TiW5Ge2 (P-4m2), at 12 GPa by PET-OMat-S (machine-learned potential) -> volume 15 Å³ per atom